## Sr2TlSbO6 (R-3, No. 148), neutral interstitial H, 30 atoms per supercell, pure elements as reference
BLYP+D3 results
remark: doubtful: it includes the strain energy of another functional's geometry
ΔEf: -0.40 eV